{"compound": "TaNbAsP", "space_group": "Pc", "system": "+1.6% biaxial strain in the (010) plane, other dimensions held", "method": "PBE", "energy difference ΔE with respect to the unstrained lattice [meV per atom]": 11.21, "average in-plane stress (tensile positive) [GPa]": 6.628}